{"compound": "HgCd3Te4", "space_group": "Amm2", "method": "rMGGAC", "calculated direct gap E_g,dir [eV]": 1.496, "experimental value": "Cd0.75Hg0.25Te (alloy, F-43m): optical gap = 1.15 eV (film, electrodeposited as x = 0.72, annealed at 300 C with Hg loss, optical absorption)"}
{"compound": "Sr3OS2", "space_group": "P-3m1", "method": "DD-RSH-CAM", "calculated direct gap E_g,dir [eV]": 4.667}
{"compound": "SrMg2Sb2O8", "space_group": "R-3", "method": "hybrid DFT (HSE06)", "calculated direct gap E_g,dir [eV]": 3.836, "directionally averaged hole effective mass (harmonic mean) [m_0]": 2.614}
{"compound": "monoclinic gallium(III) oxide", "system": "+1% biaxial strain in the (001) plane", "method": "DFT (LDA)", "calculated direct gap E_g,dir [eV]": 2.120, "experimental value": "unstrained Ga2O3 (β, C2/m): smallest direct gap = 4.9 eV (ARPES)"}